{"compound": "SiMe4 adsorbed on bare CoSi2(111), ending in a Si-Co-Si trilayer", "system": "adsorbed without dissociation, 0.91/nm²", "method": "r2SCAN+rVV10", "surface preparation energy (distortion to the adsorption geometry) [eV]": 0.00, "molecular deformation energy on adsorption [eV]": 0.00, "adsorbate-slab interaction energy, excluding deformation energies [eV]": -0.38, "E_ads,nl (nonlocal dispersion part of the adsorption energy) [eV]": -0.30}
{"compound": "SiCl₄ adsorbed on amorphous HfO₂ (F: 6.7 nm⁻²)", "system": "adsorbed without dissociation, 0.84/nm²", "method": "r2SCAN+rVV10", "remark": "one small patch, and a learned potential made the glass; the surface is metastable, as it has a lower form; at best metastable, as a reacted form is lower in r2SCAN+rVV10", "surface preparation energy (distortion to the adsorption geometry) [eV]": 0.05, "molecular deformation energy on adsorption [eV]": 0.03, "adsorbate-slab interaction energy, excluding deformation energies [eV]": -0.84, "E_ads,nl (nonlocal dispersion part of the adsorption energy) [eV]": -0.43, "ΔZPE_ads [eV]": 0.02, "highest harmonic vibrational frequency of the adsorbate [cm-1]": 641}
{"compound": "GaMe3 adsorbed on hydroxylated β-Ga2O3(010), with 5.8 terminal OH and 5.8 bridging OH per nm²", "system": "adsorbed without dissociation, 0.73/nm²", "method": "r2SCAN+rVV10", "surface preparation energy (distortion to the adsorption geometry) [eV]": 0.14, "molecular deformation energy on adsorption [eV]": 0.17, "adsorbate-slab interaction energy, excluding deformation energies [eV]": -1.42, "E_ads,nl (nonlocal dispersion part of the adsorption energy) [eV]": -0.37}
{"compound": "B₂H₆ on Ru(0001)-(1×1)-H with H in fcc hollow sites", "system": "adsorbed without dissociation, 0.99/nm²", "method": "r2SCAN+rVV10", "surface preparation energy (distortion to the adsorption geometry) [eV]": 0.00, "molecular deformation energy on adsorption [eV]": 0.00, "adsorbate-slab interaction energy, excluding deformation energies [eV]": -0.25, "E_ads,nl (nonlocal dispersion part of the adsorption energy) [eV]": -0.19}
{"compound": "Ru(EtCp)2 adsorbed on hydroxylated α-Al2O3(0001), with 15.3 bridging OH per nm²", "system": "coverage 0.73 per nm², intact", "method": "r2SCAN+rVV10", "surface preparation energy (distortion to the adsorption geometry) [eV]": 0.03, "molecular deformation energy on adsorption [eV]": 0.03, "adsorbate-slab interaction energy, excluding deformation energies [eV]": -1.08, "E_ads,nl (nonlocal dispersion part of the adsorption energy) [eV]": -0.61}
{"compound": "AlMe2Cl adsorbed on 4H-SiC(000-1), with one H on each top C atom", "system": "adsorbed without dissociation, 1.02/nm²", "method": "r2SCAN+rVV10", "surface preparation energy (distortion to the adsorption geometry) [eV]": 0.01, "molecular deformation energy on adsorption [eV]": 0.01, "adsorbate-slab interaction energy, excluding deformation energies [eV]": -0.45, "E_ads,nl (nonlocal dispersion part of the adsorption energy) [eV]": -0.31}
{"compound": "AlMe2(OiPr) adsorbed on bare RuAl(110)", "system": "adsorbed without dissociation, 1.00/nm²", "method": "r2SCAN+rVV10", "remark": "at best metastable, as a reacted form is lower in r2SCAN+rVV10", "surface preparation energy (distortion to the adsorption geometry) [eV]": 0.22, "molecular deformation energy on adsorption [eV]": 2.36, "adsorbate-slab interaction energy, excluding deformation energies [eV]": -5.38, "E_ads,nl (nonlocal dispersion part of the adsorption energy) [eV]": -0.72}
{"compound": "HF on clean In₀.₅Ga₀.₅As(110)", "system": "adsorbed without dissociation, 0.69/nm²", "method": "r2SCAN+rVV10", "remark": "the alloy is an ordered stand-in", "surface preparation energy (distortion to the adsorption geometry) [eV]": 0.07, "molecular deformation energy on adsorption [eV]": 0.06, "adsorbate-slab interaction energy, excluding deformation energies [eV]": -0.76, "E_ads,nl (nonlocal dispersion part of the adsorption energy) [eV]": -0.08, "ΔZPE_ads [eV]": 0.04, "highest harmonic vibrational frequency of the adsorbate [cm-1]": 3089}
{"compound": "HfCl₄ on the Si₀.₅Ge₀.₅(100) surface bearing OH on Si and H on Ge of every dimer in the alternate-side configuration", "system": "adsorbed without dissociation, 0.82/nm²", "method": "r2SCAN+rVV10", "remark": "one random arrangement of the alloy", "surface preparation energy (distortion to the adsorption geometry) [eV]": 0.17, "molecular deformation energy on adsorption [eV]": 0.38, "adsorbate-slab interaction energy, excluding deformation energies [eV]": -1.76, "E_ads,nl (nonlocal dispersion part of the adsorption energy) [eV]": -0.40, "ΔZPE_ads [eV]": 0.02, "highest harmonic vibrational frequency of the adsorbate [cm-1]": 373}
{"compound": "Hf(MeCp)2Me(OMe) adsorbed on amorphous Si3N4 with 4.3 NH2 and 4.3 NH per nm²", "system": "coverage 0.43 per nm², intact", "method": "r2SCAN+rVV10", "remark": "one small patch, and a learned potential made the glass; the surface is metastable, as it has a lower form", "surface preparation energy (distortion to the adsorption geometry) [eV]": 0.03, "molecular deformation energy on adsorption [eV]": 0.09, "adsorbate-slab interaction energy, excluding deformation energies [eV]": -1.12, "E_ads,nl (nonlocal dispersion part of the adsorption energy) [eV]": -0.65}
{"compound": "atomic Cl on hydroxylated m-ZrO₂(001) (7.5 bridging OH/nm²)", "system": "coverage of 0.93 nm⁻²", "method": "r2SCAN+rVV10", "surface preparation energy (distortion to the adsorption geometry) [eV]": 0.54, "adsorbate-slab interaction energy, excluding deformation energies [eV]": -1.88, "E_ads,nl (nonlocal dispersion part of the adsorption energy) [eV]": -0.17, "ΔZPE_ads [eV]": 0.03, "highest harmonic vibrational frequency of the adsorbate [cm-1]": 283}
{"compound": "SiMe3(NHSiMe3) adsorbed on Si(100)-(2×1), with one Cl on each dimer atom", "system": "adsorbed without dissociation, 0.85/nm²", "method": "r2SCAN+rVV10", "surface preparation energy (distortion to the adsorption geometry) [eV]": 0.00, "molecular deformation energy on adsorption [eV]": 0.01, "adsorbate-slab interaction energy, excluding deformation energies [eV]": -0.48, "E_ads,nl (nonlocal dispersion part of the adsorption energy) [eV]": -0.37}